Computed values

Compound & Space group & System & Functional & Remark & Result & experiment \\
\hline
Pd8Au3 & C2/m & Li_Au (next to 12 Pd), site fraction 1/9 & DFT (PBEsol) & - & DOS within ~0.4 eV of EF 1.343 states/eV per atom & - \\
V3Mo4 & R-3 & W substituting for Mo (next to 2 Mo and 6 V), 1 in 16 & DFT (PBEsol) & - & DOS within ~0.4 eV of EF 0.723 states/eV per atom & - \\
YNb2Ru3 & P4/mmm & - & MS-B86bl & - & DOS within ~0.4 eV of EF 0.772 states/eV per atom & - \\
FeNi2 & P-62m & Au_Fe (site 1 of 2), site fraction 1/9 & DFT (PBEsol) & - & DOS within ~0.4 eV of EF 0.973 states/eV per atom; spin polarization around the Fermi energy -46.12 %; net spin magnetic moment per cell 32.65 μ_B; largest atomic spin magnetic moment 2.713 μ_B & - \\
Sr2Ir3AgGa4 & P-4m2 & O_i×, periodic cell with 30 atoms & HSE06 hybrid DFT & - & DOS within ~0.4 eV of EF 0.352 states/eV per atom & - \\
NiAg2Cu2Ir2 & Cm & - & r2SCAN meta-GGA & - & DOS within ~0.4 eV of EF 1.066 states/eV per atom & - \\
PtSeTe & C2/m & V_Se× (site 1 of 2), periodic cell with 36 atoms & r²SCAN+D3(BJ) & - & DOS within ~0.4 eV of EF 0.262 states/eV per atom & - \\
La4PtNiPd2 & Pmm2 & - & DFT (PBEsol) & - & DOS within ~0.4 eV of EF 0.761 states/eV per atom; G_VRH 21.00 GPa; Young's modulus (Voigt–Reuss–Hill average) 57.72 GPa; ω_max(Γ) of the simulation cell 129.9 cm-1; E_mix (ref. La4PtPd3 and La4PtNi3, both Pmm2) 6.635 meV per atom; Poisson's ratio νH in the Hill approximation 0.375 & - \\
Ti4SbN2S & P-6m2 & V_N×, periodic cell with 32 atoms & DFT-LDA & - & DOS within ~0.4 eV of EF 0.592 states/eV per atom & - \\
Mg2Zr2Zn & I4/mmm & - & HSE06 hybrid DFT & - & DOS within ~0.4 eV of EF 0.568 states/eV per atom; G_VRH 27.70 GPa; Young's modulus (Voigt–Reuss–Hill average) 73.34 GPa; C11 92.37 GPa; C12 72.45 GPa; C13 52.73 GPa & - \\
La3In4Ge & I4/mcm & Si_Ge, site fraction 1/4 & MS-PBEl & - & DOS within ~0.4 eV of EF 0.623 states/eV per atom & - \\
Co2AlSi2 & P-3m1 & Ir_Al, site fraction 1/6 & HSE06 hybrid DFT & - & DOS within ~0.4 eV of EF 0.258 states/eV per atom & - \\
Ba3NbFe2O9 & P-3m1 & - & r2SCAN meta-GGA & - & DOS within ~0.4 eV of EF 0.143 states/eV per atom; spin polarization around the Fermi energy 48.00 %; largest atomic spin magnetic moment 3.758 μ_B & - \\
Cr5Al8 & R3m & - & v2-sregTM & doubtful & DOS within ~0.4 eV of EF 0.653 states/eV per atom; spin polarization around the Fermi energy -12.67 %; largest atomic spin magnetic moment 2.481 μ_B & - \\
CaPd4Ga6 & P-6m2 & - & r²SCAN-L & - & DOS within ~0.4 eV of EF 0.354 states/eV per atom & - \\
perovskite YTiO3 & Pnma & - & DFT (PBEsol) & - & DOS within ~0.4 eV of EF 0.390 states/eV per atom; spin polarization around the Fermi energy 64.10 %; largest atomic spin magnetic moment 0.660 μ_B & ordered moment 0.77 μB (powder, for Ti, low temperature, neutron diffraction) \\